Computed values

HSE06 on r2SCAN+rVV10 geometries run on NaCl-type MgO–ZnO superlattice with (001) orientation, 2:2 cation layers per repeat, no external stress (remark: not checked against measurements) finished: E − [0.5 E(rs-MgO) + 0.5 E(wz-ZnO)] = 132.8 meV per formula unit